Computed values

RuNiSi4 (space group R-3m), at 6 GPa
functional: SCAN
density of electronic states g(E) within roughly 0.2 eV on either side of the Fermi level: 0.309 states/eV per atom

LaHg2 (space group P6/mmm), -3% biaxial strain in the (0001) plane, other dimensions held
functional: DFT (r2SCAN)
remark: without LO-TO splitting
highest optical phonon frequency at Γ: 141 1/cm

intermetallic TiCo (space group Pm-3m)
functional: DFT (PBE)
remark: not the ground state; doubtful
degree of spin polarisation around EF: 45.99 %

scandium aluminum nitride Sc5AlN6 (space group C2/m)
functional: PET-MAD-S 1.6+D3(BJ) (machine-learned potential)
min. optical phonon freq. at Γ (imag. as negative): 185.1 1/cm

iron nickel boride FeNiB (space group Ima2)
functional: PET-OMat-S (machine-learned potential)
min. optical phonon freq. at Γ (imag. as negative): 88.08 1/cm

Cd2Ge2N3Br3 (space group R3)
functional: SevenNet-0 (machine-learned potential)
remark: without LO-TO splitting
highest optical phonon frequency at Γ: 646 1/cm

barium lead tin sulfide BaPbSn2S4 (space group C2/m)
functional: DFT (PBEsol)
lattice parameter a: 13.88 angstrom
lattice constant b: 4.206 angstrom
length of lattice vector c: 7.400 angstrom
density ρ: 5.558 g/cm³
mean NN distance: 2.856 angstrom
conventional-cell β: 100.7 deg

In2PSb (space group P3m1), -1% biaxial strain in the (0001) plane
functional: MACE-MPA-0 (machine-learned potential)
strain energy: 1.912 meV per atom
mean in-plane normal stress in the tension-positive convention: -0.992 GPa

potassium niobium oxide KNbO3 (space group Pm-3m)
functional: GW (G₀W₀@LDA)
calculated energy band gap: 2.59 eV

nickel silver bismuth antimonide Ni6Ag2BiSb (space group Pmm2)
functional: DFT (PBEsol)
mean atomic volume: 15.1 Å^3/atom

CuPt-ordered AlGaAs2, under an applied pressure of 0.5 GPa
functional: DFT (LDA)
mean atomic volume: 22.1 Å^3/atom

hafnium tungsten nitride Hf2WN3 (space group Immm), under an applied pressure of 12 GPa
functional: revPBE
mean atomic volume: 11.0 Å^3/atom